Simulation summary

I4BrCl in C2 was studied in rVV10, where its density equals 4.488 g/cm³, its mean distance to the nearest neighbour equals 2.749 Å, its lattice constant a equals 26.16 Å, its lattice constant b equals 5.021 Å, its lattice constant c equals 7.049 Å and its β of the conventional cell equals 95.35 °.